formula  symmetry  system  method  remark  computed band gap [eV]  experiment
(1 0 0) ordered In0.8Ga0.2P surface  I-4m2, tetragonal  6.1 Å thick film  r²SCAN+D3(BJ)  -  0.7  bulk In0.8Ga0.2P (alloy, F-43m): band gap = 1.54 eV (single crystal, 300 K, direct, absorption)
CaIn2Ir4Ge4  -  thin (001)-oriented layer, slab thickness of about 13 Å, indexed in the ordered cell, Ge atoms nearest the surface replaced with Pb  DFT-LDA  -  0.0  -
Pb3Sn2Se4Te  R3m  (11-20) surface, 8.6 Å film  HISS  -  1.5  -
Zr3AlN  -  thin (110)-oriented layer, about 10 Å thick, with gallium in place of the outermost aluminum  HISS  -  0.0  -
ordered HfSSe0.6Te0.4  Cm, monoclinic  -  DFT-LDA  doubtful: the gap is so narrow that the bands may be crossed or inverted  0.0  -
Y5AgSeS3  Cm, monoclinic  -  r²SCAN  -  0.0  -
(1 1 0) CoAgCu surface  C2/m, monoclinic  10.1 Å thick film  HSEsol  -  0.0  -
CaRuO3  Pnma  -  HSEsol  -  0.0  band gap = 0 eV (a metal, no gap)
Ba2SrReO6  C2/m  (010) surface, 8.9 Å film  HSE  -  0.0  -
Sr6AsP2At3  C2/m, monoclinic  -  r²SCAN  -  2.0  -
V3Co  Pm-3n  -  mBEEF  -  0.0  -
TaPt2S3Se3  Cm, monoclinic  nanosheet, number of layers: 1  DFT-LDA  -  0.0  -
Sr2AlGeP  P21/m, monoclinic  -  HSE  -  0.7  -
IrRh2Pt  R-3m  (11-20) surface, 6.8 Å film  HSE12s  -  0.0  -
(10-10) Co2Pd surface  P-62m, hexagonal  7.8 Å thick film  HSEsol  -  0.0  -
(1 0 0) URh2Ge2 surface  P4/nmm, tetragonal  4.1 Å thick film  rVV10  not the ground state  0.0  bulk URh2Ge2 (phase not stated): band gap = 0 eV (a metal, no gap)
Nb2Ir2In  P4/mbm  (100) surface, 7.7 Å film  HSE  -  0.0  -
MoNi2Zn  -  (110) film, about 7 Å thick  HISS  -  0.0  -
(1 1 0) Bi3Te2Se2 surface  C2/m, monoclinic  8.3 Å thick film  HSE  -  0.3  -
LiTa3O8  P21/c, monoclinic  -  AM05  -  3.7  -
C2N2H5Cl  Cmc21, orthorhombic  nanosheet, 3-layer  TASK  -  4.5  -
HfSTe  Pm, monoclinic  -  DFT-LDA  -  0.0  -
(1 0 0) Ti2Pd2In surface  P4/mbm, tetragonal  14.7 Å thick film  HISS  -  0.0  -
(11-20) BaTlSb surface  P63mc, hexagonal  9.7 Å thick film  HSE  -  1.1  -